Calculated properties

According to DFT-r2SCAN, ThRhAl in No. 189 has an unscreened intraband plasma energy of 3.29 eV, a smallest eigenvalue of the unscreened plasma frequency tensor of 2.80 eV, a ħω of the lowest plasmon of 15.09 eV, a plasmonic quality factor −ε_1/ε_2 at 633 nm of 0.14, a solar energy absorption of an opaque layer of 42 % and a daylight transmittance of a 10 nm film of 27 %.